Within HLE17, Ti2AlN (space group P63/mmc) (-1% uniaxial strain along [1-100]) is found to have a density of electronic states g(E) within roughly 0.2 eV on either side of the Fermi level of 0.512 states/eV per atom.